* Mg3Y3Rh2Zn (P-62m), (10-10) slab, 6.4 Å thin film: HSE (remark: doubtful: it includes the strain energy of another functional's geometry) surface energy 1.17 J/m2
* BaMgAg (P4/nmm), (1 0 0) slab, 11.7 Å thin film: r²SCAN surface energy 0.55 J/m2
* Rb2SnZn2Te4 (C2/m), (0 1 0) slab, 8.9 Å thin film: HSE surface energy 0.22 J/m2
* SrMgAg2Ga2 (P-3m1), (10-10) surface, 11.6 Å film: PET-OMat-S (machine-learned potential) surface energy 0.86 J/m2
* potassium hexafluoronickelate(IV) (Fm-3m), (1 1 1) slab, 14.0 Å thin film: PBEsol+U (remark: doubtful: it includes the strain energy of another functional's geometry) surface energy 0.13 J/m2
* Cd2ZnSeTe2 (I-4m2), (1 0 0) slab, 4.4 Å thin film: r²SCAN surface energy 0.26 J/m2
* TiTa4W5 (P4/mmm), (101) surface, 9.4 Å film: GGA-PBEsol surface energy 3.53 J/m2
* L12 TiIr3, (3 1 1) slab, 6.9 Å thin film: r2SCAN+SOC (remark: doubtful: it includes the strain energy of another functional's geometry) surface energy 3.28 J/m2
* Zr2AgIn (P4/mmm), (1 1 0) slab, 6.6 Å thin film: HSE (remark: doubtful: it includes the strain energy of another functional's geometry) surface energy 1.44 J/m2
* Mg2ZnN2 (I4/mmm), (100) surface, 6.3 Å film: GAM surface energy 1.17 J/m2
* Mg2CdS2Se (Cmc21), (100) surface, 12.3 Å film: optB86b-vdW (remark: doubtful: it includes the strain energy of another functional's geometry) surface energy 0.69 J/m2
* CaVGe3 (P6_3/mmc), (10-10) slab, 10.6 Å thin film: HISS (remark: doubtful: it includes the strain energy of another functional's geometry) surface energy 0.92 J/m2
* KHO (P2_1/c), (0 1 0) slab, 7.9 Å thin film: r2SCAN+rVV10 surface energy 0.49 J/m2
* RaAgSF (P4/nmm), (1 0 0) slab, 8.6 Å thin film: GGA-PBEsol surface energy 0.54 J/m2
* Ca3MgIn4 (P4/mmm), (1 1 0) slab, 7.9 Å thin film: GGA-PBEsol (remark: doubtful: the cell's symmetry or starting geometry may have kept it from a lower structure) surface energy 0.67 J/m2
* Ti2RuB2 (P4/mbm), (1 0 0) slab, 5.8 Å thin film: mBEEF (remark: doubtful: it includes the strain energy of another functional's geometry) surface energy 3.60 J/m2
* BaScAgS2Se (Cmcm), (1 1 0) slab, 7.7 Å thin film: HISS (remark: doubtful: it includes the strain energy of another functional's geometry) surface energy 0.41 J/m2
* Pt2NiSi4 (R-3m), (11-20) slab, 9.4 Å thin film: HSE (remark: doubtful: it includes the strain energy of another functional's geometry) surface energy 1.37 J/m2
* PdAgZn2 (Fm-3m), (1 1 0) slab, 10.8 Å thin film: r2SCAN+D3(BJ) surface energy 1.52 J/m2
* Cs2RuO2Cl4 (I4/mmm), (1 0 0) slab, 14.5 Å thin film: HSE surface energy 0.08 J/m2
* MgTaRh2 (I4/mmm), (1 0 0) slab, 6.3 Å thin film: rev-vdW-DF2 (remark: doubtful: it includes the strain energy of another functional's geometry) surface energy 2.13 J/m2
* CsHgInCl6 (P312), (11-20) slab, 10.1 Å thin film: HISS (remark: doubtful: it includes the strain energy of another functional's geometry) surface energy 0.09 J/m2
* LuAP perovskite, (0 0 1) slab, 7.6 Å thin film: GGA-PBEsol surface energy 1.79 J/m2
* Ta4Rh5 (I4/mmm), (100) surface, 16.8 Å film: GGA-PBEsol surface energy 2.95 J/m2
* ScAu3 (Pmmn), (0 0 1) slab, 10.0 Å thin film: LDA (VWN) (remark: doubtful: it includes the strain energy of another functional's geometry) surface energy 1.39 J/m2
* α-sodium metavanadate, (1 1 0) slab, 13.8 Å thin film: r2SCAN+D3(BJ) surface energy 0.48 J/m2
* HfFeGe (P4/nmm), (1 0 0) slab, 9.6 Å thin film: vdW-DF-cx (remark: doubtful: it includes the strain energy of another functional's geometry) surface energy 2.52 J/m2
* YNiAu (P2_1/c), (0 0 1) slab, 3.4 Å thin film: r2SCAN+rVV10 surface energy 1.72 J/m2
* V2NiSi2 (C2/m), (001) surface, 7.6 Å film: HSE (remark: doubtful: it includes the strain energy of another functional's geometry) surface energy 2.64 J/m2
* La2AuZnSi2 (P-6m2), (11-20) slab, 10.6 Å thin film: PET-OMAD-S (machine-learned potential) surface energy 1.12 J/m2
* Au3In4Sb2 (Immm), (0 1 0) slab, 9.4 Å thin film: PET-OMAD-S (machine-learned potential) surface energy 0.52 J/m2
* ZnO (Pnma), (001) surface, 13.0 Å film: PET-OMAD-S (machine-learned potential) surface energy 0.60 J/m2